Computed values

Compound  Space group  Theory  Alloy formation enthalpy from the I41md parent compounds HfTiO$_{4}$ and ZrTiO$_{4}$ [meV/atom]
HfO$_{8}$Ti$_{2}$Zr  Imm2  PET-OMat-S+D3(BJ) (machine-learned potential)  0.446